HfTaSi (space group I4/mmm, No. 139) by HSEsol -> calculated band-gap energy 0.00 eV